First-principles data

Compound  Space group  System  Functional  Result
Li2SnF6  P-31m  on the lattice of Li2PbF6  r²SCAN  mean distance to the nearest neighbour 2.005 Å; mean distance from the Sn site to its 6 nearest neighbours 1.990 Å
O₁₂Pb₃Sr₄Zr  P1̄  +1.6% biaxial strain parallel to (010), zero out-of-plane strain  r²SCAN  mean distance to the nearest neighbour 2.228 Å; shortest distance from Sr to its first shell of neighbours 2.528 Å; longest distance from Sr to its first shell of neighbours 3.025 Å